First-principles data

r²SCAN gives AgCd₂GaSe₄ (Cm, no. 8) (-1% biaxial strain parallel to (010)) a distance from Ga to its farthest first-shell neighbor of 2.547 Å and a lattice strain Δd/d0 of the (010) planes of 1.126 %.

r²SCAN gives Hf₂CoIn (P4/mmm, no. 123) (ferromagnetic order) a net magnetic moment μ of 0.30 Bohr magnetons per atom.

r²SCAN gives YCr₂Si₂ (I4/mmm, no. 139) (-2% biaxial strain parallel to (001)) a calculated band-gap energy of 0.00 eV.

HSE06+BSE predicts that Cs₂ThBr₆ (Fm3̄m, no. 225) (in the Cs₂ThI₆ lattice) (remark: doubtful) has an Eb (lowest direct exciton) of 2.152 eV, a spectral position of the lowest-energy bright exciton of 3.539 eV and a n(589 nm) with excitonic effects of 1.798.